Calculated properties

## a-HfSiO<sub>4</sub>–Ti<sub>3</sub>Nb interface
r²SCAN results
remark: a learned potential made the glass; this method failed a lab check: effective work function on HfO₂
EWF: 4.010 eV

## HfSiS(001) (P4/nmm)/CaIn<sub>2</sub>P<sub>2</sub>(0001) (P6<sub>3</sub>/mmc) interface
r2SCAN+rVV10 results
minimum atom–atom distance between film and substrate: 2.67 angstrom
interface dipole: 0.20 eV

## a-ZrO<sub>2</sub>–Ni<sub>3</sub>Nb interface
r²SCAN results
remark: a learned potential made the glass
work function of the separated electrode: 4.282 eV
work of separation with slabs frozen at the interface geometry: 2.450 J/m^2

## MoPt<sub>2</sub>Si<sub>3</sub>/germanium(111) metal-semiconductor junction
r2SCAN with HSE06 band edges results
remark: this method failed its lab check
E<sub>c</sub> − E<sub>F</sub> at the interface: 0.65 eV
E<sub>F</sub> − E<sub>v</sub> at the interface: 0.00 eV

## hafnium trisulfide (001) (P2<sub>1</sub>/m)/Zn<sub>2</sub>PN<sub>3</sub>(100) (Cmc2<sub>1</sub>)
r2SCAN+rVV10 with HSE06 band edges results
VBO (HfS<sub>3</sub> relative to Zn<sub>2</sub>PN<sub>3</sub>): -1.06 eV
CBO (HfS<sub>3</sub> relative to Zn<sub>2</sub>PN<sub>3</sub>): -3.33 eV

## PdCoO<sub>2</sub>/indium phosphide (001) metal-semiconductor junction
r2SCAN with HSE06 band edges results
remark: this method failed a lab check: a barrier's change between two contacts on one III–V crystal; this method failed a lab check: a barrier's change between two nitrides or other such compounds on Si or Ge
E<sub>c</sub> − E<sub>F</sub> at the interface: -0.08 eV
E<sub>F</sub> − E<sub>v</sub> at the interface: 1.42 eV

## lanthanum oxyselenide (0001) (P-3m1)/zinc metasilicate (100) (C2/c)
r2SCAN+rVV10 with HSE06 band edges results
VBO (La<sub>2</sub>O<sub>2</sub>Se relative to ZnSiO<sub>3</sub>): 2.75 eV
CBO (La<sub>2</sub>O<sub>2</sub>Se relative to ZnSiO<sub>3</sub>): 0.46 eV

## bismuth(0001)/lead fluoride (111) (fluorite structure) interface
r2SCAN+rVV10 results
interfacial spacing d: 2.76 angstrom

## HfIr<sub>3</sub>(100) (Pm-3m)/copper cadmium tin sulfide (001) (I-42m) interface
r2SCAN+rVV10 results
remark: this method failed a lab check: work of separation
work of interfacial separation: 2.71 J/m^2

## ZrRu2 on AlGaN2(0001)
r²SCAN results
energy per unit interface area: 1.14 J/m^2

## Fd-3m YRh2(110) on Ibam Ba2ZnBi2(011)
r2SCAN+rVV10 results
remark: this method failed a lab check: work of separation
work of interfacial separation: 1.99 J/m^2

## a-HfSiO<sub>4</sub>–MoZn interface
r2SCAN with HSE06 band edges results
remark: a learned potential made the glass; doubtful
E<sub>F</sub> − E<sub>v</sub> at the interface: 4.607 eV

## hafnium/β-Ga<sub>2</sub>O<sub>3</sub>(100) metal-semiconductor junction
r²SCAN results
energy per unit interface area: -3.94 J/m^2

## a-ZrO<sub>2</sub>–crystalline Nb<sub>3</sub>HfN<sub>4</sub> interface
r²SCAN results
remark: a learned potential made the glass; this method failed its lab check
EWF: 3.568 eV

## selenium(10-10) (P3<sub>1</sub>21)/aluminum phosphate (0001) (P3<sub>1</sub>21)
r2SCAN+rVV10 with HSE06 band edges results
VBO (Se relative to AlPO<sub>4</sub>): 2.03 eV
CBO (Se relative to AlPO<sub>4</sub>): -4.24 eV

## rhodium ditelluride/SiGe(001) metal-semiconductor junction
r²SCAN results
energy per unit interface area: 0.63 J/m^2

## BiScO3/LaSc0.5In0.5O3 on KNbO3(001)
a dielectric-dependent hybrid with spin–orbit coupling results
VBO (BiScO<sub>3</sub> relative to LaSc<sub>0.5</sub>In<sub>0.5</sub>O<sub>3</sub>): 0.791 eV
calculated bandgap of BiScO<sub>3</sub>: 3.518 eV
calculated bandgap of LaSc<sub>0.5</sub>In<sub>0.5</sub>O<sub>3</sub>: 6.528 eV

## Pt<sub>3</sub>Sn(111)/gallium oxide (0001) (corundum structure) interface
r2SCAN+rVV10 results
remark: this method failed a lab check: a work of adhesion's change between two substrates
work of separation (WoS): 1.28 J/m^2
work of adhesion W<sub>ad</sub> (at most 2γ_metal): 1.28 J/m^2
wetting angle θ: 104 °

## trititanium aluminide (0001) (P6<sub>3</sub>/mmc)/Zr<sub>2</sub>N<sub>2</sub>S(0001) (P6<sub>3</sub>/mmc) stack
r2SCAN+rVV10 with HSE06 band edges results
remark: this method failed a lab check: a barrier's change between two metals on one substrate
E<sub>c</sub> − E<sub>F</sub> at the interface: -0.22 eV
E<sub>F</sub> − E<sub>v</sub> at the interface: 1.65 eV

## copper/AlGaN<sub>2</sub>(10-10) metal-semiconductor junction
r²SCAN results
energy per unit interface area: 2.16 J/m^2

## niobium(110)/calcium oxide (001) (rock salt structure) interface
r2SCAN+rVV10 results
remark: this method failed a lab check: a work of adhesion's change between two substrates
work of separation (WoS): 1.16 J/m^2
work of adhesion W<sub>ad</sub> (at most 2γ_metal): 1.16 J/m^2
wetting angle θ: 122 °

## scandium arsenide/silicon(111) metal-semiconductor junction
r2SCAN with HSE06 band edges results
remark: this method failed its lab check
E<sub>c</sub> − E<sub>F</sub> at the interface: 0.08 eV
E<sub>F</sub> − E<sub>v</sub> at the interface: 1.04 eV

## barium trisulfide (100) (P-42<sub>1</sub>m)/aluminum niobate (001) (C2/m)
r2SCAN+rVV10 with HSE06 band edges results
VBO (BaS<sub>3</sub> relative to AlNbO<sub>4</sub>): 2.91 eV
CBO (BaS<sub>3</sub> relative to AlNbO<sub>4</sub>): 0.24 eV

## ScAu/aluminum nitride (10-10) metal-semiconductor junction
r²SCAN results
energy per unit interface area: 0.71 J/m^2